First-principles data

| crystal | space group | case | method | remark | highest phonon wavenumber at q = 0 (without LO–TO splitting) [cm⁻¹] |
|---|---|---|---|---|---|
| Si₂CGe | P4̄m2 | -1% strain applied along the [100] axis | DFT (PBEsol) | without LO-TO splitting | 638 |